Computed values

Calculations on an O atom (bonded to 2 In and 1 Zn; 2.46 Å from the defect) at an O vacancy with two H 3.6 and 3.9 Å away (charge +2; as one H on metal and a hydroxyl; the missing O was bonded to 1 In and 3 Zn; the metals nearest to the vacant site are Zn at 1.7 Å, Zn at 2.2 Å, Zn at 2.2 Å, In at 2.5 Å and Zn at 3.0 Å) in amorphous 2:1:3 indium-gallium-zinc oxide with r2SCAN (remark: not checked against measurements; a learned potential made the glass; without the cell's charged background, about 0.2 eV higher per unit of positive charge; with the core hole its sign may differ) yield an O 1s binding energy shift in the initial-state approximation, relative to the O mean in the pristine film of -0.18 eV and an O 1s binding energy shift without final-state effects, relative to the same atom in the absence of the defect of 0.37 eV.
Calculations on an O atom (bonded to 2 Ga and 2 Zn; 3.37 Å from the defect) at interstitial H (charge +1; as a hydroxyl; nearest metals Ga at 2.4 Å, Ga at 2.4 Å, Ga at 2.7 Å, In at 3.1 Å and Ga at 3.1 Å) in amorphous In-Ga-Zn oxide (In:Ga:Zn = 1:4:1) with r2SCAN (remark: not checked against measurements; a learned potential made the glass; without the cell's charged background, about 0.2 eV higher per unit of positive charge; with the core hole its sign may differ) yield an O 1s binding energy shift in the initial-state approximation, relative to the O mean in the pristine film of 0.38 eV and an O 1s binding energy shift without final-state effects, relative to the same atom in the absence of the defect of 0.03 eV.
With r2SCAN, we obtain for an O atom (bonded to 1 In, 1 Ga and 1 Zn; 2.62 Å from the defect) at an O vacancy with one H 2.8 Å away (charge -1; as H on metal; the missing O was bonded to 2 Ga and 2 Zn; the metals nearest to the vacant site are Ga at 1.5 Å, Ga at 1.6 Å, Zn at 2.5 Å, Zn at 2.8 Å and Ga at 3.6 Å) in low-density amorphous structure of InGaZnO4 at 5.24 grams per cubic centimetre (remark: not checked against measurements; a learned potential made the glass; metals trap two of the electrons, and in HSE06 such forms are almost never as stable as charge +1; without the cell's charged background, about 0.2 eV higher per unit of positive charge; with the core hole its sign may differ) an O 1s binding energy shift in the initial-state approximation, relative to the O mean in the pristine film of -0.01 eV and an O 1s binding energy shift without final-state effects, relative to the same atom in the absence of the defect of -0.08 eV.
With r2SCAN, we obtain for an O atom (bonded to 3 Ga; 3.06 Å from the defect) at an O vacancy (charge 0; the missing O was bonded to 3 Ga; nearest metals Ga at 1.7 Å, Ga at 1.7 Å, Ga at 2.1 Å, Ga at 3.1 Å and Ga at 3.2 Å) in amorphous Ga2O3 (a-Ga2O3) (remark: not checked against measurements; a learned potential made the glass; with the core hole its sign may differ) an O 1s binding energy shift in the initial-state approximation, relative to the O mean in the pristine film of -0.27 eV and an O 1s binding energy shift without final-state effects, relative to the same atom in the absence of the defect of 0.03 eV.
Calculations on an O atom (bonded to 2 Ga and 1 Zn; 3.04 Å from the defect) (the lower in shift of 2 such) at an O vacancy with one H 2.9 Å away (charge -1; as H on metal; the missing O was bonded to 3 Ga; the metals nearest to the vacant site are Ga at 1.5 Å, Ga at 1.6 Å, Ga at 2.1 Å, Ga at 3.1 Å and Ga at 3.5 Å) in amorphous Ga-Zn oxide (Ga:Zn = 5:1) with r2SCAN (remark: not checked against measurements; a learned potential made the glass; metals trap two of the electrons; without the cell's charged background, about 0.2 eV higher per unit of positive charge; with the core hole its sign may differ) yield an O 1s binding energy shift in the initial-state approximation, relative to the O mean in the pristine film of -0.15 eV and an O 1s binding energy shift without final-state effects, relative to the same atom in the absence of the defect of 0.12 eV.
With r2SCAN, we obtain for an O atom (neighbours In at 2.11 Å (which has 5 O), In at 2.12 Å (6 O), In at 2.15 Å (4 O); 2.46 Å from the defect) at interstitial H (charge -1; as H on metal; nearest metals In at 1.9 Å, In at 2.0 Å, In at 2.6 Å, In at 3.2 Å and In at 3.5 Å) in amorphous indium-zinc oxide (1:1 In:Zn) (remark: not checked against measurements; a learned potential made the glass; usually not the lowest form at this charge; without the cell's charged background, about 0.2 eV higher per unit of positive charge; with the core hole its sign may differ) an O 1s binding energy shift in the initial-state approximation, relative to the O mean in the pristine film of -0.33 eV and an O 1s binding energy shift without final-state effects, relative to the same atom in the absence of the defect of -0.84 eV.
Calculations on an O atom (neighbours Zn at 1.91 Å (which has 4 O), Zn at 1.93 Å (4 O), In at 2.15 Å (4 O); 3.33 Å from the defect) at an O vacancy holding one H (charge -1; as H on metal; the missing O was bonded to 3 In and 1 Zn; nearest metals In at 1.6 Å, In at 2.0 Å, Zn at 2.3 Å, In at 2.7 Å and In at 3.6 Å) in amorphous indium-zinc oxide (1:3 In:Zn) with r2SCAN (remark: not checked against measurements; a learned potential made the glass; it may ionize in a larger cell; metals trap two of the electrons, and in HSE06 such forms are almost never as stable as charge +1; without the cell's charged background, about 0.2 eV higher per unit of positive charge; with the core hole its sign may differ) yield an O 1s binding energy shift in the initial-state approximation, relative to the O mean in the pristine film of -1.15 eV and an O 1s binding energy shift without final-state effects, relative to the same atom in the absence of the defect of -0.86 eV.
Calculations on an O atom (bonded to 1 In, 1 Ga and 2 Zn; 3.53 Å from the defect) at interstitial H (charge -1; as H on metal; nearest metals Zn at 1.6 Å, Zn at 1.7 Å, Ga at 3.0 Å, Ga at 3.1 Å and Zn at 3.6 Å) in amorphous 1:1:4 indium-gallium-zinc oxide with r2SCAN (remark: not checked against measurements; a learned potential made the glass; usually not the lowest form at this charge; without the cell's charged background, about 0.2 eV higher per unit of positive charge; with the core hole its sign may differ) yield an O 1s binding energy shift in the initial-state approximation, relative to the O mean in the pristine film of 0.53 eV and an O 1s binding energy shift without final-state effects, relative to the same atom in the absence of the defect of 0.06 eV.
With r2SCAN, we obtain for an O atom (bonded to 1 In and 3 Zn; 3.10 Å from the defect) at an O vacancy holding one H (charge +1; as H on metal; the missing O was bonded to 1 In and 3 Zn; nearest metals Zn at 2.1 Å, Zn at 2.2 Å, Zn at 2.4 Å, In at 2.4 Å and Zn at 3.1 Å) in amorphous In-Zn oxide (In:Zn = 1:5) (remark: not checked against measurements; a learned potential made the glass; without the cell's charged background, about 0.2 eV higher per unit of positive charge; with the core hole its sign may differ) an O 1s binding energy shift in the initial-state approximation, relative to the O mean in the pristine film of 0.22 eV and an O 1s binding energy shift without final-state effects, relative to the same atom in the absence of the defect of 0.17 eV.
With r2SCAN, we obtain for an O atom (bonded to 4 In; 2.78 Å from the defect) at an O vacancy holding one H (charge +1; as H on metal; the missing O was bonded to 4 In; nearest metals In at 2.3 Å, In at 2.4 Å, In at 2.5 Å, In at 2.5 Å and In at 3.0 Å) in amorphous In2O3 (remark: not checked against measurements; a learned potential made the glass; without the cell's charged background, about 0.2 eV higher per unit of positive charge; with the core hole its sign may differ) an O 1s binding energy shift in the initial-state approximation, relative to the O mean in the pristine film of 0.09 eV and an O 1s binding energy shift without final-state effects, relative to the same atom in the absence of the defect of 0.08 eV.
With r2SCAN, we obtain for an O atom (bonded to 1 Ga and 2 Zn; 3.19 Å from the defect) at an O vacancy with one H 2.9 Å away (charge -1; as H on metal; the missing O was bonded to 1 Ga and 3 Zn; the metals nearest to the vacant site are Zn at 1.7 Å, Ga at 1.7 Å, Zn at 1.7 Å, Zn at 2.6 Å and Zn at 2.9 Å) in amorphous 1:3:6 indium-gallium-zinc oxide (remark: not checked against measurements; a learned potential made the glass; metals trap two of the electrons, and in HSE06 such forms are almost never as stable as charge +1; without the cell's charged background, about 0.2 eV higher per unit of positive charge; with the core hole its sign may differ) an O 1s binding energy shift in the initial-state approximation, relative to the O mean in the pristine film of -0.22 eV and an O 1s binding energy shift without final-state effects, relative to the same atom in the absence of the defect of 0.02 eV.
Calculations on an O atom (bonded to 4 Zn; 2.70 Å from the defect) at an O vacancy holding one H (charge -1; as H on metal; the missing O was bonded to 1 Ga and 3 Zn; nearest metals Ga at 1.8 Å, Zn at 2.1 Å, Zn at 2.2 Å, Zn at 2.8 Å and Zn at 3.2 Å) in amorphous Ga-Zn oxide (Ga:Zn = 1:2) with r2SCAN (remark: not checked against measurements; a learned potential made the glass; metals trap two of the electrons, and in HSE06 such forms are almost never as stable as charge +1; without the cell's charged background, about 0.2 eV higher per unit of positive charge; with the core hole its sign may differ) yield an O 1s binding energy shift in the initial-state approximation, relative to the O mean in the pristine film of -0.02 eV and an O 1s binding energy shift without final-state effects, relative to the same atom in the absence of the defect of 0.13 eV.
Calculations on an O atom (bonded to 1 In and 2 Ga; to 2 In and 2 Ga without the defect; 3.16 Å from the defect) at an O vacancy (charge +2; the missing O was bonded to 1 In, 1 Ga and 1 Zn; nearest metals Ga at 1.9 Å, Zn at 2.0 Å, In at 2.6 Å, Ga at 3.3 Å and Ga at 3.3 Å) in amorphous 2:1:2 indium-gallium-zinc oxide with r2SCAN (remark: not checked against measurements; a learned potential made the glass; includes a lasting rearrangement of the glass; without the cell's charged background, about 0.2 eV higher per unit of positive charge; with the core hole its sign may differ) yield an O 1s binding energy shift in the initial-state approximation, relative to the O mean in the pristine film of 0.25 eV and an O 1s binding energy shift without final-state effects, relative to the same atom in the absence of the defect of 0.03 eV.
With r2SCAN, we obtain for an O atom (bonded to 3 In and 1 Zn; 2.67 Å from the defect) at an O vacancy (charge 0; the missing O was bonded to 2 In, 1 Ga and 1 Zn; nearest metals Zn at 1.6 Å, Ga at 1.7 Å, In at 2.4 Å, In at 2.6 Å and In at 3.5 Å) in amorphous In-Ga-Zn oxide (In:Ga:Zn = 2:3:1) (remark: not checked against measurements; a learned potential made the glass; with the core hole its sign may differ) an O 1s binding energy shift in the initial-state approximation, relative to the O mean in the pristine film of 0.25 eV and an O 1s binding energy shift without final-state effects, relative to the same atom in the absence of the defect of -0.02 eV.
Calculations on an O atom (of a hydroxyl; neighbours In at 2.10 Å (which has 5 O), In at 2.23 Å (5 O), In at 2.36 Å (6 O); H at 1.018 Å; 1.02 Å from the defect) at an O vacancy holding two H (charge +2; as one H on metal and a hydroxyl; the missing O was bonded to 2 In and 1 Zn; nearest metals Zn at 1.9 Å, In at 2.3 Å, In at 2.5 Å, Zn at 2.7 Å and In at 3.4 Å) in amorphous indium-zinc oxide (5:1 In:Zn) with r2SCAN (remark: not checked against measurements; a learned potential made the glass; without the cell's charged background, about 0.2 eV higher per unit of positive charge; with the core hole its sign may differ) yield an O 1s binding energy shift in the initial-state approximation, relative to the O mean in the pristine film of 0.65 eV and an O 1s binding energy shift without final-state effects, relative to the same atom in the absence of the defect of 0.91 eV.
With r2SCAN, we obtain for an O atom (bonded to 2 In and 2 Ga; to 2 In and 1 Ga without the defect; 3.44 Å from the defect) at an O vacancy with one H 3.9 Å away (charge -1; as H on metal; the missing O was bonded to 2 In and 1 Zn; the metals nearest to the vacant site are Ga at 1.1 Å, Zn at 1.8 Å, Zn at 2.0 Å, In at 3.3 Å and Zn at 3.4 Å) in amorphous 3:1:1 indium-gallium-zinc oxide (remark: not checked against measurements; a learned potential made the glass; it may ionize in a larger cell; metals trap two of the electrons, and in HSE06 such forms are almost never as stable as charge +1; without the cell's charged background, about 0.2 eV higher per unit of positive charge; with the core hole its sign may differ) an O 1s binding energy shift in the initial-state approximation, relative to the O mean in the pristine film of 0.63 eV and an O 1s binding energy shift without final-state effects, relative to the same atom in the absence of the defect of 0.00 eV.
With r2SCAN, we obtain for an O atom (bonded to 2 In and 2 Ga; to 2 In and 1 Ga without the defect; 3.25 Å from the defect) at an O vacancy holding one H (charge -1; as H on metal; the missing O was bonded to 2 In and 1 Ga; nearest metals Ga at 1.7 Å, In at 1.8 Å, In at 2.2 Å, Ga at 3.1 Å and Ga at 3.4 Å) in amorphous 3:2:1 indium-gallium-zinc oxide (remark: not checked against measurements; a learned potential made the glass; it may ionize in a larger cell; metals trap two of the electrons, and in HSE06 such forms are almost never as stable as charge +1; without the cell's charged background, about 0.2 eV higher per unit of positive charge; with the core hole its sign may differ) an O 1s binding energy shift in the initial-state approximation, relative to the O mean in the pristine film of -0.23 eV and an O 1s binding energy shift without final-state effects, relative to the same atom in the absence of the defect of -0.08 eV.
With r2SCAN, we obtain for an O atom (bonded to 3 In; 3.09 Å from the defect) at an O vacancy holding one H (charge -1; as H on metal; the missing O was bonded to 3 In and 1 Zn; nearest metals In at 2.1 Å, In at 2.1 Å, Zn at 2.2 Å, In at 2.6 Å and Zn at 3.7 Å) in amorphous In-Ga-Zn oxide (In:Ga:Zn = 10:1:1) (remark: not checked against measurements; a learned potential made the glass; it may ionize in a larger cell; metals trap two of the electrons, and in HSE06 such forms are almost never as stable as charge +1; without the cell's charged background, about 0.2 eV higher per unit of positive charge; with the core hole its sign may differ) an O 1s binding energy shift in the initial-state approximation, relative to the O mean in the pristine film of -0.55 eV and an O 1s binding energy shift without final-state effects, relative to the same atom in the absence of the defect of -0.09 eV.
With r2SCAN, we obtain for an O atom (bonded to 3 Ga and 1 Zn; to 2 Ga and 1 Zn without the defect; 3.81 Å from the defect) at interstitial H (charge -1; as a hydroxyl; nearest metals Zn at 2.2 Å, Zn at 2.3 Å, Ga at 2.4 Å, Ga at 2.5 Å and Zn at 2.6 Å) in amorphous gallium-zinc oxide (1:1 Ga:Zn) (remark: not checked against measurements; a learned potential made the glass; metals trap two of the electrons; includes a lasting rearrangement of the glass; without the cell's charged background, about 0.2 eV higher per unit of positive charge; with the core hole its sign may differ) an O 1s binding energy shift in the initial-state approximation, relative to the O mean in the pristine film of 1.28 eV and an O 1s binding energy shift without final-state effects, relative to the same atom in the absence of the defect of 0.76 eV.
Calculations on an O atom (bonded to 1 Ga and 3 Zn; to 2 Ga and 3 Zn without the defect; 2.32 Å from the defect) at an O vacancy holding two H (charge +2; as one H on metal and a hydroxyl; the missing O was bonded to 2 Ga and 2 Zn; nearest metals Ga at 1.9 Å, Zn at 1.9 Å, Ga at 2.4 Å, Zn at 2.5 Å and Zn at 3.3 Å) in amorphous gallium-zinc oxide (2:1 Ga:Zn) with r2SCAN (remark: not checked against measurements; a learned potential made the glass; without the cell's charged background, about 0.2 eV higher per unit of positive charge; with the core hole its sign may differ) yield an O 1s binding energy shift in the initial-state approximation, relative to the O mean in the pristine film of 0.49 eV and an O 1s binding energy shift without final-state effects, relative to the same atom in the absence of the defect of 0.33 eV.
With r2SCAN, we obtain for an O atom (bonded to 2 In and 1 Ga; 2.98 Å from the defect) at an O vacancy holding one H (charge +1; as H on metal; the missing O was bonded to 1 In and 2 Ga; nearest metals Ga at 1.9 Å, Ga at 1.9 Å, In at 2.4 Å, In at 3.4 Å and Ga at 3.5 Å) in amorphous indium-gallium oxide (1:1 In:Ga) (remark: not checked against measurements; a learned potential made the glass; without the cell's charged background, about 0.2 eV higher per unit of positive charge; with the core hole its sign may differ) an O 1s binding energy shift in the initial-state approximation, relative to the O mean in the pristine film of 0.36 eV and an O 1s binding energy shift without final-state effects, relative to the same atom in the absence of the defect of 0.27 eV.
Calculations on an O atom (bonded to 4 In; 2.83 Å from the defect) at interstitial H (charge -1; as H on metal; nearest metals In at 1.9 Å, In at 2.0 Å, Ga at 2.7 Å, In at 3.2 Å and In at 3.2 Å) in amorphous indium-gallium oxide (3:1 In:Ga) with r2SCAN (remark: not checked against measurements; a learned potential made the glass; usually not the lowest form at this charge; includes a lasting rearrangement of the glass; without the cell's charged background, about 0.2 eV higher per unit of positive charge; with the core hole its sign may differ) yield an O 1s binding energy shift in the initial-state approximation, relative to the O mean in the pristine film of 0.40 eV and an O 1s binding energy shift without final-state effects, relative to the same atom in the absence of the defect of 0.03 eV.
With r2SCAN, we obtain for an O atom (bonded to 1 In, 2 Ga and 1 Zn; 3.85 Å from the defect) at interstitial H (charge -1; as a hydroxyl; nearest metals Zn at 2.4 Å, In at 2.6 Å, In at 2.7 Å, In at 3.0 Å and In at 3.3 Å) in amorphous 4:1:1 indium-gallium-zinc oxide (remark: not checked against measurements; a learned potential made the glass; metals trap two of the electrons, and in HSE06 such forms are almost never as stable as charge +1; includes a lasting rearrangement of the glass; without the cell's charged background, about 0.2 eV higher per unit of positive charge; with the core hole its sign may differ) an O 1s binding energy shift in the initial-state approximation, relative to the O mean in the pristine film of 0.33 eV and an O 1s binding energy shift without final-state effects, relative to the same atom in the absence of the defect of 0.09 eV.
Calculations on an O atom (bonded to 1 In and 2 Ga; 3.06 Å from the defect) at an O vacancy (charge +2; the missing O was bonded to 2 Ga; nearest metals Ga at 1.9 Å, Ga at 2.7 Å, Ga at 2.8 Å, In at 2.8 Å and Ga at 3.1 Å) in amorphous In-Ga oxide (In:Ga = 1:2) with r2SCAN (remark: not checked against measurements; a learned potential made the glass; without the cell's charged background, about 0.2 eV higher per unit of positive charge; with the core hole its sign may differ) yield an O 1s binding energy shift in the initial-state approximation, relative to the O mean in the pristine film of -0.10 eV and an O 1s binding energy shift without final-state effects, relative to the same atom in the absence of the defect of 0.06 eV.